Crystal, Case, Theory, Remark, Result
aqueous oxidation of the Si-H bond of Si-H on the dimer of a nine-atom cage cut from Si(100) and capped with H (a cluster model of silicon) by peracetic acid with HF, "3 further explicit waters, etchant at 1 mol/L, its parts already together, an alternative to the lowest path found, multistep oxidation", PBE0-D3(BJ)/SMD//B3LYP-D4, this method missed its lab check, "ΔG‡(25 °C, largest rise from reactants or any earlier minimum) 118.0 kJ/mol"
aqueous-phase rupture of the Si–O linkage by the OH⁻ ion in titanium silicate modeled as the cluster SiF3-OTi(OH)3, "3 further explicit waters, etchant at 1 mol/L, an alternative to the lowest path found, associative path", PBE0-D3(BJ)/SMD//B3LYP-D4, "this method missed its lab check; the metal has fewer neighbors than in many solids, so may react far more easily than its film; the metal may hold too few waters; forms with a further bridge, which can be much lower, were left out", "ΔG‡(25 °C, largest rise from reactants or any earlier minimum) 63.9 kJ/mol"
hydrolysis of the Si–F bond of Si(OH)3-F in water, "6 further explicit waters, in pure water, an alternative to the lowest path found, associative path", ωB97M-V/SMD//B3LYP-D4, this method missed its lab check, "ΔG‡(25 °C, largest rise from reactants or any earlier minimum) 70.7 kJ/mol"
the aqueous cleavage of the Si-O bond of Si(OSiH3)(OH)2-OSiH3 (a cluster model of SiO2) by OH⁻, "6 further explicit waters, etchant at 1 mol/L, associative path", ωB97M-V/C-PCM//B3LYP-D4, this method missed its lab check, "ΔG‡(25 °C, largest rise from reactants or any earlier minimum) 63.1 kJ/mol; log10 of the reaction rate per bond in 1/s from the Eyring equation at 25 °C with 1 M etchant 1.7"
"cleavage by HF with H3PO4 of the Si–N bond of Si(OSiH3)2(NH2)–NHSiH3, a silicon oxynitride cluster, in aqueous medium", "3 further explicit waters, etchant at 1 mol/L, its parts already together, associative path", LC-ωPBE-D3(BJ)/SMD//B3LYP-D4, "this method missed its lab check; probably overstates the barrier, as another protonated group would leave first; ωB97M-V's Si-N barriers are far below those from measured etch rates", "ΔG‡(25 °C, largest rise from reactants or any earlier minimum) 80.2 kJ/mol; per-bond log10 TST rate (rate in s⁻¹) for 1 M preassociated etchant at T = 25 °C -1.3"
H3PO4-induced splitting of SiF3-OSi(OH)3 (SiO2 model cluster) at its Si–O bond under aqueous conditions, "1 further explicit water, etchant at 1 mol/L, an alternative to the lowest path found, associative path", ωB97M-V/SMD//B3LYP-D4, "this method missed its lab check; rough, as a constrained structure stands in for a saddle", "ΔG‡(25 °C, largest rise from reactants or any earlier minimum) 51.0 kJ/mol"
the aqueous cleavage of the Si-N bond of Si(NH2)2F-NHSiH3 (a cluster model of silicon nitride) by HF2⁻ with NH4⁺, "3 further explicit waters, etchant at 1 mol/L, its parts already together, an alternative to the lowest path found, associative path", LC-ωPBE-D3(BJ)/SMD//B3LYP-D4, this method missed its lab check; ωB97M-V's Si-N barriers are far below those from measured etch rates, "ΔG‡(25 °C, largest rise from reactants or any earlier minimum) 60.0 kJ/mol"
"aqueous cleavage of the Si-O bond of Si(OH)-O at a corner of the cube Si8O12, whose other corners bear H (a cluster model of SiO2) by water (helped by H3PO4)", "3 further explicit waters, etchant at 1 mol/L, an alternative to the lowest path found, direct path with no adduct", ωB97M-V/C-PCM//B3LYP-D4, this method missed its lab check, "ΔG‡(25 °C, largest rise from reactants or any earlier minimum) 99.0 kJ/mol"